Calculations on monoclinic ordered YSc<sub>3</sub>Al<sub>0.5</sub>Ga<sub>0.5</sub>N<sub>5</sub> in C2 with GGA-PBEsol (remark: doubtful: the cell and its end members may not have kept one structure) yield a ΔH<sub>mix</sub> relative to YSc<sub>3</sub>GaN<sub>5</sub> (Imm2) and YSc<sub>3</sub>AlN<sub>5</sub> (Imm2) of -2.157 meV atom⁻¹.